Formula & Symmetry & System & Method & Remark & Bader charge of Ca [e] & Shortest Ca-Rh distance [Å] & Height of Ca above the outermost host atom [Å] \\
\hline
Rh & Fm-3m & cleavage through a sheet of Ca on Rh sites in the (111) plane, 4.0 Ca per nm² or 1 per 4 primitive cells of the plane, neutral cell, cut between atomic planes 2.19 Å apart, with Ca on the relaxed surface after cleaving & DFT (r2SCAN) & r2SCAN probably overstates the clean faces' magnetism & 1.34 & 2.894 & 1.07 \\